DFT results

ωB97M-V//ωB97X-D3(BJ) predicts that gaseous ReO2Me⁻ (anion of: methyldioxorhenium) has a GS spin multiplicity of 2.

ωB97M-V//ωB97X-D3(BJ) gives gaseous Ir(acac)(chd)⁻ (anion of: (acetylacetonato)(1,3-cyclohexadiene)iridium) a GS spin multiplicity of 2.

ωB97M-V//ωB97X-D3(BJ) gives gaseous MnH(CO)2⁻ (anion of: dicarbonylhydridomanganese) (remark: spin-contaminated) a GS spin multiplicity of 4.

ωB97M-V//ωB97X-D3(BJ) predicts that gaseous Zr(OEt)2⁻ (anion of: diethoxozirconium) has a GS spin multiplicity of 2.